Simulation summary

Crystal, Method, Interfacial work of separation [J m-2], Shortest interfacial contact distance [Å], Interfacial dipole energy [eV]
NaCl (100)/Ba3Nb2O8 (01-12), r2SCAN+rVV10, 0.478, 2.25, 0.569